Simulation summary

Calculations on the barium copper germanide BaCuGe2 (R-3m) with r²SCAN yield a Re ε_r at 633 nm wavelength of 2.1 and an ε″(633 nm) of 17. With r²SCAN, we obtain for Co4Ni5 intermetallic (I4/mmm) a CIELAB lightness of 85, a CIELAB a* of 1, a b* value of 1 and a colour coordinate C* (CIELAB) of 1. Calculations on C11H16Cu3N6OS3 (P-1) with r²SCAN+rVV10 yield a 2p-projected electron count per N site in the occupied bands of 3.5, an occupied N 2p band center relative to the valence band maximum of -5.63 eV, a 1s-projected electron count per H site in the occupied bands of 0.6, an occupied H 1s band center relative to the valence band maximum of -6.39 eV, a 3p-projected electron count per S site in the occupied bands of 4.3 and an occupied S 3p band center relative to the valence band maximum of -3.89 eV. Calculations on CuScTeO6 (P4_2nm) with HSE06 yield a calculated minimum direct energy gap of 2.03 eV and a calculated fundamental gap including spin–orbit effects of 1.95 eV. With r²SCAN, we obtain for Zr2WO4(PO4)2 (Pbcn) an energy above the ground-state hull of 5 meV/atom, an E_coh per atom of 6.44 eV atom⁻¹, a mass per unit volume of 3.83 g/cm3 and a formation enthalpy with spin-orbit coupling of -2.899 eV atom⁻¹. With r²SCAN+U, we obtain for NaAc3Co2O9 (P321) a separation of the two highest valence bands in the VBM spin channel of 0.05 eV. With r²SCAN+rVV10, we obtain for Sr2LaAgSe4 (P2/m) a La–Se nearest-neighbor distance of 2.99 Å, an Ag–Se nearest-neighbor distance of 3.00 Å and a Sr–Se nearest-neighbor distance of 3.06 Å. With r²SCAN, we obtain for Zr2GeSb (R-3m) an unscreened Drude ħω_p of 4.09 eV, a smallest eigenvalue of the unscreened plasma frequency tensor of 2.64 eV, a lowest plasmon energy ħω_pl of 16.93 eV, a solar absorptance at zero transmittance of 51 %, a visible light transmittance of a 10 nm film of 24 % and a hyperbolic bandwidth of 0.10 eV. With r²SCAN+U shifted to the HSE06 gap, we obtain for the calcium magnesium manganese chloride CaMgMnCl6 (P4_2nm) a photon energy at which the direct absorption coefficient reaches 1 μm⁻¹ of 6.25 eV, a calculated absorption onset energy minus bandgap of 0.57 eV, a photon energy at which the direct absorption coefficient reaches 10 μm⁻¹ of 6.45 eV, an absorption coefficient at 589 nm from direct transitions of 0.00 per μm and a photovoltaic efficiency limit of a 0.5 μm film from direct optical transitions of 0.0 %. With HSE06, we obtain for SrCuMgF6 (P-31c) a calculated VBM–CBM gap of 4.4 eV. With r²SCAN, we obtain for ScZrZn2Ga2 (P-3m1) an intensity reflection coefficient at 450 nm of 43 %, an intensity reflection coefficient at 550 nm of 48 %, an intensity reflection coefficient at 633 nm of 50 % and an intensity reflection coefficient at 650 nm of 50 %. With r²SCAN, we obtain for BaSr2Mg2 intermetallic (P4/mbm) an intensity reflection coefficient at 450 nm of 50 %, an intensity reflection coefficient at 550 nm of 52 %, an intensity reflection coefficient at 633 nm of 57 % and an intensity reflection coefficient at 650 nm of 57 %. Calculations on Ta4MoSe10 (Cm) with r²SCAN+rVV10 yield an EFG tensor eigenvalue V_zz for Mo of 7.05 ×10²¹ V/m², an asymmetry parameter η of the Mo EFG tensor of 0.63, a magnitude of the Mo quadrupole coupling constant of 3.75 MHz and a maximum molybdenum nuclear quadrupole resonance (NQR) frequency of 1.05 MHz. With r²SCAN, we obtain for the strontium rhodium antimonide SrRh5Sb3 (Cmcm) an intensity reflection coefficient at 450 nm of 53 %, an intensity reflection coefficient at 550 nm of 53 %, an intensity reflection coefficient at 633 nm of 58 % and an intensity reflection coefficient at 650 nm of 59 %. Calculations on Ce2ONCl (P3m1) with r²SCAN yield a total magnetic moment per atom of 0.0 Bohr magnetons per atom. Calculations on Ni2PtSn6 intermetallic (P-31m) with r²SCAN yield a calculated fundamental gap including spin–orbit effects of 0.00 eV.